Calculated properties

DFT-r2SCAN predicts that Sr₃CaNb₂O₉ (No. 14) has an elastic constant (C46) of -3.4 GPa.

DFT-r2SCAN gives Cu5Sn (C2) a mean Bader charge (Cu) of -0.06 e and a mean Bader charge (Sn) of 0.29 e.

DFT-r2SCAN predicts that HfZrO₄ (No. 115) has a bulk modulus of 195 GPa.

DFT-r2SCAN gives Y₃Mg₃Au₂Zn (No. 189) an energy of formation of -0.60 eV/atom.

DFT-r2SCAN predicts that Zr5Pb3Si (P63/mcm) has a wavelength (dip in reflectance) of 430 nm and a reflectance (dip in reflectance) of 44 %.

r2SCAN+U+rVV10 predicts that Li₄MnBr₆F (No. 216) has a reflectance (450 nm) of 9 %, a reflectance (550 nm) of 6 %, a reflectance (633 nm) of 4 % and a reflectance (650 nm) of 4 %.

DFT-r2SCAN gives Y₂Mg₂Ge₃ (No. 12) a plasma frequency of 2.83 eV, a rms Fermi velocity of 4.39 ×10⁵ m/s, a resistivity times mean free path of 28.7 ×10⁻¹⁶ Ω m², a lowest plasma frequency of 2.21 eV, a highest plasma frequency of 3.22 eV and a resistivity times mean free path along best axis of 22.4 ×10⁻¹⁶ Ω m².

DFT-r2SCAN predicts that Ni2CuZn5 (I4/mmm) has a unscreened plasma energy of free electrons of 7.19 eV, a least unscreened plasma energy over polarisations of 6.98 eV, a lowest plasmon of 13.42 eV, a plasmonic quality −ε1/ε2 at 633 nm of 0.06, a sunlight absorbed by an opaque piece of 31 % and a daylight through a 10 nm film of 33 %.

DFT-r2SCAN predicts that TaVGaC (P-3m1) has an energy of formation of -0.56 eV/atom.

DFT-r2SCAN predicts that ErPt₂Si₂ (No. 129) has an interband ε2 (3 eV) of 10 and an interband ε2 (5 eV) of 8.8.

DFT-r2SCAN gives RbTlPb₂F₆ (No. 38) an energy above hull of 33 meV/atom, a cohesive energy of 3.84 eV/atom, a density of 6.57 g/cm³ and a formation energy with spin-orbit coupling of -2.376 eV/atom.

r2SCAN shifted to the HSE06 gap gives NaLiCO3 (P-62m) an onset of direct absorption at 1 per μm of 7.57 eV, a calculated onset above band gap of 1.26 eV, an onset of direct absorption at 10 per μm of 8.19 eV, a direct absorption at 589 nm of 0.00 per μm and an efficiency of an ideal solar cell 0.5 μm thick by direct absorption of 0.0 %.

DFT-r2SCAN gives Y₃Pt₄Al₇ (No. 12) a calculated band gap of 0.00 eV.

DFT-r2SCAN gives Co2In2Ga (Immm) a mean interband ε2 from 800 to 2500 nm of 18.

r2SCAN shifted to the HSE06 gap gives Cs₂NbF₆ (No. 63) a calculated onset above band gap of 5.03 eV, an onset of direct absorption at 10 per μm of 8.15 eV, a direct absorption at 589 nm of 0.00 per μm and an efficiency of an ideal solar cell 0.5 μm thick by direct absorption of 0.7 %.

r2SCAN+rVV10 shifted to the HSE06 gap predicts that C₆H₄ClNO₃ (No. 14) has a refractive index at 589 nm (at 49° from a) of 1.53, a refractive index at 589 nm (along b) of 1.94 and a refractive index at 589 nm (at 37° from c) of 2.15.